DFT results

Al3NO3 (space group #166) (-1% uniaxial deformation along [0001]) was studied in HSE06@PBE, where its calculated smallest direct gap equals 5.798 eV.

Within HSE06@PBE, Ge2SiN4 (space group I-42d) (+2% biaxial strain in the (001) plane) is found to have a calculated smallest direct gap of 3.864 eV.